DFT results

Within Boltzmann equation in the hybrid HSE06, stannite Cu2ZnSiTe4 (I-42m) (temperature: 300) is found to have an average κ$_{L}$ at room temperature (HSE06, BTE) of 7.21 W m-1 K-1, a HSE06 Boltzmann-transport lattice thermal conductivity κ$_{l}$ along the poorest-conducting direction at room temperature of 6.09 W m-1 K-1, a κ$_{ph}$ anisotropy ratio (max/min, 300 K, HSE06-BTE) of 1.28, a mean ratio of phonon linewidth to phonon frequency at room temperature from the Boltzmann equation with HSE06 force constants of 1.10 % and a proportion of lattice thermal conductivity due to interband phonon tunnelling at room temperature (Boltzmann transport, HSE06) of 1.00 %.